compound & space group & system & experiment & theory & remark & result \\
\hline
silver & - & substitutional Li dopant (Li$_{\mathrm{Ag}}$), 3.7% Li & - & DFT-PBE & - & unit-cell parameter a 4.140 Å; doped-site bond distance d$_{avg}$, averaged over the 12 nearest neighbours 2.908 Å; ΔV$_{atom}$/V$_{atom}$ -0.688 % \\
Ni3 Pd2 Pt3 Si4 & Pm & neutral vacancy on the Pd sublattice (V$_{\mathrm{Pd}}$) (12-fold site), 24-atom cell, from the pure elements & - & DFT-PBE & - & formation energy 1.42 eV \\
In5 La1 Rh1 & P4/mmm & - & - & DFT-r2SCAN & - & average DOS within approximately ±0.4 eV of the Fermi level 0.368 states/eV per atom \\
Sn4As3P & Pm-3m & - & - & DFT-PBEsol & - & mixing enthalpy with respect to Fm-3m SnP and Fm-3m SnAs 10.53 meV atom⁻¹ \\
InGaAlAs3 & Imm2 & - & - & PET-MAD-S 1.6 (machine-learned potential) & - & wavenumber of the lowest-lying optical phonon at the Brillouin zone centre (negative if imaginary) 62.59 cm^-1 \\
ZrTiSi2 & Pmc21 & Al substituting for Si (next to 2 Si, 3 Ti and 4 Zr), 1 in 16 & - & DFT-r2SCAN & - & substitution energy E$_{sub}$ 0.82 eV \\
Nb3 Rh1 & Pm-3n & neutral vacancy on the Nb sublattice (V$_{\mathrm{Nb}}$), 32-atom cell & - & DFT-PBE & - & mean outward relaxation of the nearest neighbours around the defect -0.027 Å; largest displacement magnitude among host-lattice atoms 0.173 Å \\
cubic potassium tantalate & - & neutral vacancy on the O sublattice (V$_{\mathrm{O}}$), 40-atom cell & - & DFT-PBEsol & - & total magnetization of the cell 0.056 Bohr magnetons; largest local spin magnetic moment μ$_{spin}$ 0.003 Bohr magnetons \\
Cd3 Se2 Te2 Zn1 & P3m1 & neutral Te on the Se site (Te$_{\mathrm{Se}}$) (next to 3 Cd and 1 Zn), 32-atom cell, from the pure elements & - & r2SCAN+D4 & doubtful: it includes the strain energy of another functional's geometry & formation energy 0.51 eV \\
Pb3 Si5 & R3m & (11-20) surface plane, 8.6 Å film & - & DFT-PBE & - & work function 4.17 eV \\
CdI2-type magnesium chloride & - & neutral vacancy on the Cl sublattice (V$_{\mathrm{Cl}}$), 27-atom cell & undoped MgCl2 (R-3m): band gap 9.2 eV & PBE+D3(BJ) & - & theoretical widest gap in the density of states around E$_F$ 3.221 eV; theoretical occupied-unoccupied gap 0.851 eV \\
hexagonal zirconium ruthenium phosphide & - & (10-10) surface plane, 11.1 Å film & - & DFT-r2SCAN & - & average DOS within approximately ±0.2 eV of the Fermi level 0.622 states/eV per atom \\
NbMo5 & P2/m & (100) surface, 8.3 Å film & - & DFT-PBE & - & E$_{surf}$ 3.10 J/m2 \\
BeZn2SSe2 & P3m1 & (11-20) surface, 5.7 Å film & - & DFT-PBEsol & - & ionization potential (IP) 5.92 eV \\
rhombohedral zinc indium sulfide & - & ultrathin sheet, 1 layer & - & PET-MAD-S 1.6+D3(BJ) (machine-learned potential) & - & cleavage energy E$_{cl}$ 0.57 J/m2 \\
Ge7 Si1 & Cm & neutral vacancy on the Ge sublattice (V$_{\mathrm{Ge}}$) (site 5 of 7), 32-atom cell & - & GFN1-xTB (tight binding) & - & average DOS within approximately ±0.4 eV of the Fermi level 0.258 states/eV per atom \\
Au2 Cu2 In1 Sn1 & I4mm & - & - & DFT-PBE & - & average DOS within approximately ±0.2 eV of the Fermi level 0.294 states/eV per atom \\
Ge4 S2 Se1 Te1 & Pm & - & - & DFT-PBE & - & electron effective mass m* 0.32 m0 \\
Hg1 Pb4 Pt1 & I422 & (100) surface plane, 7.6 Å film & - & DFT-PBE & - & E$_{surf}$ 0.34 J/m2 \\
antimony selenide & Pnma & ultrathin sheet, 1 layer & - & MACE-MPA-0+D3(BJ) (machine-learned potential) & - & cleavage energy E$_{cl}$ 0.52 J/m2 \\
Pd1 S1 Se1 & P2$_1$/c & neutral vacancy on the Se sublattice (V$_{\mathrm{Se}}$), 24-atom cell & - & rev-vdW-DF2 & - & mean outward relaxation of the nearest neighbours around the defect -0.215 Å; largest displacement magnitude among host-lattice atoms 0.595 Å \\
As1 In5 Sb4 & I-4m2 & substitutional Ti on the In site (Ti$_{\mathrm{In}}$) (site 3 of 3), 10% Ti & - & DFT-PBE & doubtful: the moment doesn't fit the electron count, so bands are partly filled on this k-mesh & total magnetization of the cell 0.558 Bohr magnetons; largest local spin magnetic moment μ$_{spin}$ 0.483 Bohr magnetons \\
Cd3 S4 Zn1 & Pmm2 & - & - & DFT-PBE & - & ΔE$_f$ -0.69 eV/atom \\
Hg2 S1 Te1 & R3m & substitutional Sb on the S site (Sb$_{\mathrm{S}}$), 1 in 7 & - & DFT-r2SCAN & - & unit-cell parameter a 4.430 Å; unit-cell parameter c 22.05 Å; doped-site bond distance d$_{avg}$, averaged over the 4 nearest neighbours 2.720 Å; ΔV$_{atom}$/V$_{atom}$ 1.515 % \\